- Si: silicon with 1 B and 1 H added, and 3 Si removed, structure d16d04: PBEsol energy change from the start -0.41 eV
- HfO2: monoclinic HfO2 with 1 Ag, 1 F and 1 H added, in charge state +2, structure 72155e: r2SCAN meta-GGA energy change from the start -0.28 eV